Simulation summary

1. AuPd2RhMg4 in R-3m, No. 166, +2% [0001] uniaxial strain: TM theoretical band gap 0.00 eV
2. arsenic(III) selenide in P-3m1, No. 164, under 4 GPa: HSE12s theoretical band gap 0.60 eV [expt.: As2Se3 (amorphous) at ambient pressure: optical gap 1.7 eV (optical absorption edge)]
3. C2S in P21/m, No. 11: r2SCAN theoretical band gap 4.99 eV
4. zinc orthosilicate in I-42d, No. 122: HSE06 theoretical band gap 4.74 eV [expt.: Zn2SiO4 (willemite, R-3): band gap 5.4 eV]